Simulation summary

ErNi2B2 (C2/c) was studied in r2SCAN meta-GGA, where its spectral extent of optical hyperbolicity equals 0.00 eV and its average imaginary part of the interband relative permittivity (800–2500 nm) equals 33.

orthorhombic SrPd2In3 (#63) was studied in r2SCAN meta-GGA, where its spectral extent of optical hyperbolicity equals 0.00 eV and its average imaginary part of the interband relative permittivity (800–2500 nm) equals 31.

hexagonal LaYMg14 (#187) was studied in r2SCAN meta-GGA, where its spectral extent of optical hyperbolicity equals 0.00 eV and its average imaginary part of the interband relative permittivity (800–2500 nm) equals 61.

Within r2SCAN meta-GGA, rhombohedral Ca2MgCu3 (#166) is found to have a spectral extent of optical hyperbolicity of 0.00 eV and an average imaginary part of the interband relative permittivity (800–2500 nm) of 46.